First-principles data

formula, space group, case, method, result
Be2C (diberyllium carbide), Fm-3m, -, "the study of doping limits (r2SCAN, against HSE06's band edges)", E_F − E_V at the p-type doping limit -0.74 eV; n-type Fermi-level pinning position below the conduction band edge 0.36 eV; larger of the doping-limit offsets E_C − E_lim(n) and E_lim(p) − E_V 0.36 eV
CaSb2Te4, R-3m, neutral Sb vacancy, r2SCAN+rVV10, ΔM_tot per vacancy 0.00 μ_B
ReOs3, P63/mmc, -, DFT (r2SCAN), calculated density 22.21 g/cm3; E_compound − E_competing phases -26 meV/atom; atomisation energy per atom 7.97 eV atom⁻¹; total DOS at the Fermi energy 0.54 per eV per atom
CdFe15TiGe7O32, Cm, -, hybrid DFT (HSE06), cell volume per atom 10.9 Å^3/atom
SrAlGeH, P3m1, -, DFT (r2SCAN), incompressibility 54 GPa
Gd4NiSi3O13, P63, -, hybrid DFT (HSE06), calculated band gap 5.03 eV
LiMg2AlS4, Pmn21, -, DFT (r2SCAN), cell volume per atom 21.3 Å^3/atom
Sr4Bi2Te(001), I-42d, -, DFT (r2SCAN), γ_surf 0.59 J m⁻²